First-principles data

monoclinic RbTaO3 in C2/m, +3.6% uniaxial strain along [010], other dimensions held | GGA-PBEsol | energy relative to the unstrained cell 9.797 meV/atom | uniaxial stress, positive in tension 5.411 GPa
HfNbSeSTe2, sheet, +1.2% uniaxial strain in its plane, at right angles to a shortest lattice vector | MACE-MPA-0 (machine-learned potential) | energy relative to the unstrained cell 0.856 meV/atom | uniaxial stress, positive in tension 0.583 N/m
ThTc2Si2 in I4/mmm, +1.6% biaxial strain in the (001) plane | r2SCAN+SOC (remark: doubtful) | energy relative to the unstrained cell 3.601 meV/atom
HfCo6Ge6 in P6/mmm, +2.4% biaxial strain in the (0001) plane | GGA-PBEsol (remark: doubtful) | energy relative to the unstrained cell 15.16 meV/atom
Nb$_{2}$TiWO$_{8}$ in Cm, +1.5% uniaxial strain along [001] | SevenNet-0 (machine-learned potential) | energy relative to the unstrained cell 0.679 meV/atom | uniaxial stress, positive in tension 1.210 GPa
CaSO$_{4}$ in F$\bar{4}$3m, +2% uniaxial strain along [111], other dimensions held | PET-MAD-S 1.6 (machine-learned potential) | energy relative to the unstrained cell 1.949 meV/atom | uniaxial stress, positive in tension 1.195 GPa
8H-SiC in P63mc, +3% biaxial strain in the (0001) plane, other dimensions held | Tersoff (force field) | energy relative to the unstrained cell 33.00 meV/atom | mean in-plane stress, positive in tension 15.95 GPa
cubic caesium silver indium chloride, [111] axis strained uniaxially by -2% | MACE-MPA-0+D3(BJ) (machine-learned potential) | energy relative to the unstrained cell 1.023 meV/atom | uniaxial stress, positive in tension -0.558 GPa
ordered Cd$_{0.25}$Zn$_{0.75}$O in Pm, -3% biaxial strain in the (001) plane | PET-MAD-S 1.6 (machine-learned potential) | energy relative to the unstrained cell 10.61 meV/atom | mean in-plane stress, positive in tension -4.345 GPa
ZrSnS$_{2}$Se$_{2}$, sheet, +0.5% biaxial strain in its plane | r²SCAN | energy relative to the unstrained cell 0.517 meV/atom | mean in-plane stress, positive in tension 0.407 N/m
HfZrTi2O8 in C222, +3.6% uniaxial strain along [001], other dimensions held | MACE-MPA-0 (machine-learned potential) | energy relative to the unstrained cell 12.70 meV/atom | uniaxial stress, positive in tension 8.320 GPa
Sc$_{2}$GaN$_{3}$ in P$\bar{3}$m1, -2.25% biaxial strain in the (0001) plane | GGA-PBE | energy relative to the unstrained cell 17.71 meV/atom | mean in-plane stress, positive in tension -11.71 GPa
Li$_{2}$GeMoO$_{6}$ in R$\bar{3}$, +1.5% shear strain between [11-20] and [1-100] | PET-OMat-S (machine-learned potential) | energy relative to the unstrained cell 0.813 meV/atom | shear stress 1.717 GPa
In$_{2}$ScAlN$_{4}$ in R3m, +1% biaxial strain in the (0001) plane, other dimensions held | SevenNet-0 (machine-learned potential) | energy relative to the unstrained cell 3.047 meV/atom | mean in-plane stress, positive in tension 4.145 GPa
ordered Ba₀.₅Sr₀.₅HfO₃ in P4/mmm, strained +3.6% in shear between [110] and [001] | PET-OMat-S (machine-learned potential) | energy relative to the unstrained cell 4.942 meV/atom | shear stress 3.037 GPa
Pb$_{2}$ZrTiO$_{6}$ in Amm2, -1% uniaxial strain along [010] | PET-OMat-S (machine-learned potential) | energy relative to the unstrained cell 0.540 meV/atom | uniaxial stress, positive in tension -1.181 GPa
TiNbO$_{4}$ in Pmn2$_{1}$, -2.4% biaxial strain in the (100) plane | SevenNet-l3i5 (machine-learned potential) | energy relative to the unstrained cell 12.70 meV/atom | mean in-plane stress, positive in tension -7.328 GPa
ferroelectric LiNbO$_{3}$, +1.6% uniaxial strain along [0001] | GGA-PBEsol | energy relative to the unstrained cell 1.506 meV/atom | uniaxial stress, positive in tension 3.147 GPa
Al$_{3}$As$_{2}$Sb in Imm2, +2% biaxial strain in the (001) plane, other dimensions held | GGA-PBEsol | energy relative to the unstrained cell 8.543 meV/atom | mean in-plane stress, positive in tension 2.684 GPa
Cd3F2Br2Cl2 in Fmmm, -1% uniaxial strain along [001] | GGA-PBE | energy relative to the unstrained cell 0.353 meV/atom | uniaxial stress, positive in tension -0.324 GPa
ordered Cd$_{0.5}$Zn$_{0.5}$Te in R3m, -4.5% biaxial strain in the (0001) plane, other dimensions held | GGA-PBEsol (remark: doubtful) | energy relative to the unstrained cell 46.05 meV/atom
ordered W$_{0.75}$Mo$_{0.25}$O$_{3}$ in P4/mmm, +1% biaxial strain in the (001) plane, other dimensions held | SevenNet-0 (machine-learned potential) | energy relative to the unstrained cell 5.239 meV/atom | mean in-plane stress, positive in tension 5.687 GPa
Sr2ScTaO6 in C2/c, +1% biaxial strain in the (001) plane | GGA-PBEsol | energy relative to the unstrained cell 2.256 meV/atom | mean in-plane stress, positive in tension 2.923 GPa
MoCo in R$\bar{3}$m, -0.75% biaxial strain in the (0001) plane | PET-OMat-S (machine-learned potential) | energy relative to the unstrained cell 2.039 meV/atom | mean in-plane stress, positive in tension -3.371 GPa
InGaPSb in Pmm2, -2.4% biaxial strain in the (001) plane | PET-OMAD-S+D3(BJ) (machine-learned potential) | energy relative to the unstrained cell 7.149 meV/atom | mean in-plane stress, positive in tension -1.883 GPa
ZrTe in P-6m2, +0.75% biaxial strain in the (0001) plane | MACE-MPA-0 (machine-learned potential) | energy relative to the unstrained cell 1.241 meV/atom | mean in-plane stress, positive in tension 1.118 GPa
HfSeS in P$\bar{3}$m1, -3% biaxial strain in the (0001) plane | PBE+D3(BJ) (remark: doubtful) | energy relative to the unstrained cell 19.14 meV/atom
Zn$_{6}$S$_{2}$Se$_{3}$Te in Cm, -3.6% uniaxial strain along [010] | Stillinger-Weber (force field) | energy relative to the unstrained cell 9.029 meV/atom | uniaxial stress, positive in tension -3.488 GPa
CrFeB$_{8}$ in P2/m, -3% uniaxial strain along [100] | MACE-MPA-0 (machine-learned potential) | energy relative to the unstrained cell 9.658 meV/atom | uniaxial stress, positive in tension -14.09 GPa
BaSrMn$_{2}$O$_{6}$ in P6$_{3}$/mmc, +1% biaxial strain in the (0001) plane | CHGNet 0.3.0 (machine-learned potential) (remark: not the ground state) | energy relative to the unstrained cell 1.321 meV/atom | mean in-plane stress, positive in tension 1.621 GPa
ordered Ta$_{0.75}$Nb$_{0.25}$C in Pm$\bar{3}$m, +1.6% biaxial strain in the (001) plane | SevenNet-l3i5 (machine-learned potential) | energy relative to the unstrained cell 12.62 meV/atom | mean in-plane stress, positive in tension 10.89 GPa
Hf4ZrCN4 in R3m, +2.4% uniaxial strain along [1-100], other dimensions held | PET-OMat-S (machine-learned potential) | energy relative to the unstrained cell 8.660 meV/atom | uniaxial stress, positive in tension 9.469 GPa